compound  symmetry  method  result
CsGaO8Se2  C2/m  r²SCAN  energy above the ground-state hull 0.0 meV atom⁻¹; cohesion energy 3.85 eV atom⁻¹; ρ 4.15 g/cm3
CuAu8Zn2  C2/m  r²SCAN  B0 144 GPa
Ca7In3N2  Cmmm  r²SCAN  V/N 24.6 Å^3/atom
Sc5ZrSn3  P63/mcm  r²SCAN  average QTAIM atomic volume of Sc 14.0 Å³; average QTAIM atomic volume of Zr 21.0 Å³; average QTAIM atomic volume of Sn 37.0 Å³
CaMgZn10  Pmmm  r²SCAN  per-atom electron population of the occupied Zn(3d) states 10; occupied Zn 3d band center relative to the Fermi level -7.85 eV
AlFeH6K  P312  r²SCAN  electric field gradient (EFG) Vzz at potassium nuclei -3.31 ×10²¹ V/m²; asymmetry parameter η of the K EFG tensor 0.00; absolute value of the nuclear quadrupole coupling constant of potassium 4.83 MHz; highest ν_NQR(K) 2.41 MHz; electric field gradient (EFG) Vzz at iron nuclei 3.49 ×10²¹ V/m²; asymmetry parameter η of the Fe EFG tensor 0.00
LaNNi2Sn  Cmcm  r²SCAN  electronic density of states at the Fermi level N(EF) 0.55 per eV per atom
FeMgNaO12S3  R-3  r2SCAN+U  formation energy -1.92 eV atom⁻¹
O4VZn2  C2/m  r2SCAN+U  Curie temperature TC 13 K; mean-field transition temperature TMF 41 K; Curie–Weiss temperature 41 K; total magnon bandwidth W_mag 47 meV; magnon stiffness 19 meV Å²; micromagnetic exchange constant 0.11 pJ/m
CsF4  P21/c  r²SCAN  formation energy -1.26 eV atom⁻¹
VNi2P2  P-3m1  r²SCAN  per-atom electron population of the occupied V(3d) states 4.0; occupied V 3d band center relative to the Fermi level -2.05 eV; per-atom electron population of the occupied Ni(3d) states 8.8; occupied Ni 3d band center relative to the Fermi level -2.69 eV; per-atom electron population of the occupied P(3p) states 3.9; occupied P 3p band center relative to the Fermi level -4.91 eV
CrFe12Ge3  Pm-3m  r²SCAN  average QTAIM atomic volume of Cr 10.7 Å³; average QTAIM atomic volume of Fe 11.4 Å³; average QTAIM atomic volume of Ge 14.4 Å³
C18H18Br2N2O2  P-1  r2SCAN+rVV10  nearest-neighbour H–N distance 1.02 Å; nearest-neighbour C–H distance 1.08 Å; nearest-neighbour C–O distance 1.23 Å; NN C–C separation 1.39 Å; nearest-neighbour C–Br distance 1.90 Å
CuGa2AsTe2  I-4m2  r2SCAN + spin-orbit coupling  valence-band split-off energy 0.46 eV; hole-band spin splitting 2 meV; linear spin-splitting coefficient for holes 0.44 eV Å; conduction-band spin splitting Δc 0.00 meV; conduction-band spin-splitting coefficient α 0.17 eV Å
HfAu  P4/nmm  r²SCAN  average QTAIM atomic volume of Hf 16.4 Å³; average QTAIM atomic volume of Au 21.9 Å³
Al3Ca2Pt2Sn  Cm  r²SCAN  C44 76.8 GPa; C55 44.0 GPa; C66 41.8 GPa; C15 -2.6 GPa; C25 1.5 GPa; C35 1.3 GPa